Calculated properties

DyAs in Fm-3m
functional: PBEsol, fully quasi-harmonic
mean linear thermal expansion at 300 K in the full quasi-harmonic approximation by PBEsol: 10.2 10⁻⁶/K

cubic LuRh2In in Fm-3m
functional: DFT (PBEsol)
mean linear thermal expansion at 300 K in the full quasi-harmonic approximation by PBEsol: 10.7 10⁻⁶/K
share of the other modes' expansion at 300 K that stiffening modes cancel, by PBEsol: 0.0 %

filled skutterudite CaOs4Sb12
functional: DFT (PBEsol)
mean linear thermal expansion at 300 K in the full quasi-harmonic approximation by PBEsol: 11.2 10⁻⁶/K
share of the positive part of the expansion at 300 K that modes with a negative Grüneisen parameter cancel, by PBEsol: 1 %

tetragonal Pr2BiN in P4/nmm
functional: PBEsol, fully quasi-harmonic
mean linear thermal expansion at 300 K in the full quasi-harmonic approximation by PBEsol: 9.9 10⁻⁶/K

tetragonal ZnNi4O5 in I4/m
functional: DFT (PBEsol)
mean linear thermal expansion at 300 K in the full quasi-harmonic approximation by PBEsol: 11.7 10⁻⁶/K
share of the other modes' expansion at 300 K that stiffening modes cancel, by PBEsol: 1 %

MgS2 in Pa-3
functional: DFT (PBEsol)
mean linear thermal expansion at 300 K in the full quasi-harmonic approximation by PBEsol: 11.9 10⁻⁶/K
share of the other modes' expansion at 300 K that stiffening modes cancel, by PBEsol: 0.0 %

trigonal Ho2O2(CN2) in P-3m1
functional: PBEsol, fully quasi-harmonic
mean linear thermal expansion at 300 K in the full quasi-harmonic approximation by PBEsol: 8.2 10⁻⁶/K

PrIr2B2 in Fddd
functional: PBEsol, fully quasi-harmonic
mean linear thermal expansion at 300 K in the full quasi-harmonic approximation by PBEsol: 5.8 10⁻⁶/K

tetragonal Zr2SnSb3 in P-4m2
functional: PBEsol, fully quasi-harmonic
mean linear thermal expansion at 300 K in the full quasi-harmonic approximation by PBEsol: 11.6 10⁻⁶/K

cubic SrNdBi6 in Fm-3m
functional: PBEsol, fully quasi-harmonic
mean linear thermal expansion at 300 K in the full quasi-harmonic approximation by PBEsol: 25.7 10⁻⁶/K

tetragonal LaRu2P2 in I4/mmm
functional: PBEsol, fully quasi-harmonic
mean linear thermal expansion at 300 K in the full quasi-harmonic approximation by PBEsol: 6.2 10⁻⁶/K

orthorhombic SrNi2P4 in Fddd
functional: DFT (PBEsol)
mean linear thermal expansion at 300 K in the full quasi-harmonic approximation by PBEsol: 10.7 10⁻⁶/K
share of the other modes' expansion at 300 K that stiffening modes cancel, by PBEsol: 0.0 %

rhombohedral LiFe3NiP12 in R-3
functional: DFT (PBEsol)
mean linear thermal expansion at 300 K in the full quasi-harmonic approximation by PBEsol: 10.0 10⁻⁶/K
share of the other modes' expansion at 300 K that stiffening modes cancel, by PBEsol: 1 %

tetragonal LaIrSi3 in I4mm
functional: PBEsol, fully quasi-harmonic
mean linear thermal expansion at 300 K in the full quasi-harmonic approximation by PBEsol: 8.4 10⁻⁶/K

anti-CdI2-type Ta2C
functional: PBEsol, fully quasi-harmonic
mean linear thermal expansion at 300 K in the full quasi-harmonic approximation by PBEsol: 4.3 10⁻⁶/K
expt.: linear thermal expansion coefficient = 7.8 10⁻⁶/K

orthorhombic Cu2Si3P5 in Imm2
functional: DFT (PBEsol)
mean linear thermal expansion at 300 K in the full quasi-harmonic approximation by PBEsol: 4.4 10⁻⁶/K
share of the other modes' expansion at 300 K that stiffening modes cancel, by PBEsol: 23 %

CsCl-type MgTl
functional: PBEsol, fully quasi-harmonic
mean linear thermal expansion at 300 K in the full quasi-harmonic approximation by PBEsol: 37.2 10⁻⁶/K

rhombohedral NbB2 in R-3m
functional: PBEsol, fully quasi-harmonic
mean linear thermal expansion at 300 K in the full quasi-harmonic approximation by PBEsol: 4.6 10⁻⁶/K
expt.: NbB2 (P6/mmm): linear thermal expansion coefficient = 8 10⁻⁶/K (300 to 1300 K)

TbTa4C5 in R-3m
functional: DFT (PBEsol)
mean linear thermal expansion at 300 K in the full quasi-harmonic approximation by PBEsol: 6.5 10⁻⁶/K
share of the other modes' expansion at 300 K that stiffening modes cancel, by PBEsol: 0.0 %
absolute value of the mean linear thermal expansion at 300 K by PBEsol: 6.2 10⁻⁶/K

hexagonal GdFe3B2 in P6/mmm
functional: DFT (PBEsol)
mean linear thermal expansion at 300 K in the full quasi-harmonic approximation by PBEsol: 7.3 10⁻⁶/K
share of the other modes' expansion at 300 K that stiffening modes cancel, by PBEsol: 1 %

La2ThBe3Si3 in P63/mmc
functional: DFT (PBEsol)
mean linear thermal expansion at 300 K in the full quasi-harmonic approximation by PBEsol: 7.9 10⁻⁶/K
share of the other modes' expansion at 300 K that stiffening modes cancel, by PBEsol: 0.0 %
mismatch with 8 × 10⁻⁶/K of the mean linear thermal expansion from 300 to 1000 K by PBEsol: 0.6 10⁻⁶/K

HoTl in Pm-3m
functional: PBEsol, fully quasi-harmonic
mean linear thermal expansion at 300 K in the full quasi-harmonic approximation by PBEsol: 18.4 10⁻⁶/K

BaAu4Cd2 in Pnnm
functional: DFT (PBEsol)
mean linear thermal expansion at 300 K in the full quasi-harmonic approximation by PBEsol: 20.2 10⁻⁶/K
share of the other modes' expansion at 300 K that stiffening modes cancel, by PBEsol: 0.0 %
mismatch with 21 × 10⁻⁶/K of the mean linear thermal expansion at 300 K by PBEsol: 3.7 10⁻⁶/K

L12 TmTl3
functional: DFT (PBEsol)
mean linear thermal expansion at 300 K in the full quasi-harmonic approximation by PBEsol: 25.5 10⁻⁶/K
adiabatic warming under pressure at 300 K by PBEsol: 11.5 K/GPa